Computed values

r²SCAN+rVV10 run on Ge(111):H with one H on every top-layer Ge atom, plus 3.2 adsorbed H per nm², 1.25 nm² surface cell (remark: a rebuilt layer, which a real surface needn't reach) finished: Bader charge state (average net charge) of newly added H attached to 1 Ge = -0.30 e, average H-Ge distance for added H with 1 bonded Ge neighbors = 1.525 Å